1. MnFe4B2Ge (I4/mcm): PBE maximum spin magnetic moment on a single atom 2.190 μ_B
2. AlGaP2 (No. 115): GFN1-xTB (tight binding) (remark: without LO-TO splitting) highest phonon wavenumber at q = 0 (without LO–TO splitting) 369 cm-1
3. GaCu6Si (No. 25): PET-OMAD-S (machine-learned potential) (remark: without LO-TO splitting) highest phonon wavenumber at q = 0 (without LO–TO splitting) 283 cm-1
4. potassium lead tribromide (KPbBr3) (No. 221), at 2 GPa: GW (G0W0 from LDA) computed direct gap E_g,dir 2.349 eV
5. Fe4Co5Ni (Cmmm): PBEsol D_calc 8.750 g/cm^3, average nearest-neighbor distance 2.416 Å, lattice constant a 2.806 Å, b 3.960 Å, unit-cell edge length c 19.70 Å, average of the 14 shortest interatomic distances from the Ni site 2.574 Å
6. NiCo3Si8 (No. 221), +0.8% uniaxial deformation along [001]: PBEsol density of states within about 0.4 eV of the Fermi energy 0.304 states/eV per atom
7. FeVRb2F8 (No. 13): r2SCAN computed lowest unoccupied minus highest occupied band energy on the Brillouin-zone sampling grid (can exceed the band gap, 0 if smaller than 0.1 eV) 0.49 eV
8. Ge2CO6 (C2): PBEsol directionally averaged hole effective mass (harmonic mean) 3.644 m_0
9. Hf3Mg2O8 (No. 186): PBE (remark: doubtful) directionally averaged hole effective mass (harmonic mean) 3.535 m_0
10. TlMgH3 (No. 221): PBEsol computed bandgap energy 0.7 eV
11. TaScSr2O6 (No. 148): PBEsol D_calc 6.345 g/cm^3, average nearest-neighbor distance 2.106 Å, lattice constant a 5.706 Å, unit-cell edge length c 13.84 Å, average of the 6 shortest interatomic distances from the Sc site 2.086 Å
12. Sn2Os2Ho (No. 139): MACE-MPA-0 (machine-learned potential) elastic constant C44 36.11 GPa
13. MoTiTa2S8 (No. 25): optB88-vdW density of states within about 0.4 eV of the Fermi energy 0.626 states/eV per atom
14. titanium(IV) sulfide (TiS2) (No. 194), -1.5% uniaxial deformation along [0001]: rVV10 energy difference ΔE with respect to the unstrained lattice 0.762 meV per atom, uniaxial stress (+ tensile, − compressive) -0.728 GPa
15. CaCdGeP2 (P63mc), +2% uniaxial strain along [11-20]: SevenNet-l3i5 (machine-learned potential) energy difference ΔE with respect to the unstrained lattice 1.287 meV per atom, uniaxial stress (+ tensile, − compressive) 0.883 GPa
16. HfTa2ZrSi4 (Pmm2), +1% biaxial strain in the (001) plane: LDA computed bandgap energy 0.0 eV